Calculated properties

amorphous InGaZnO4 of low density (5.53 g/cm³), O atom (bonded to 1 Ga and 2 Zn; 3.01 Å from the defect) at an O vacancy holding two H (charge 0; as two H on metals; the missing O was bonded to 1 Ga and 2 Zn; nearest metals Zn at 1.7 Å, Ga at 2.2 Å, Zn at 2.6 Å, Zn at 3.3 Å and Ga at 3.7 Å)
functional: HSE06 on r2SCAN geometries
remark: such values missed their lab check; a learned potential made the glass; includes a lasting rearrangement of the glass
¹⁷O NMR quadrupolar coupling parameter C_Q: 5.32 MHz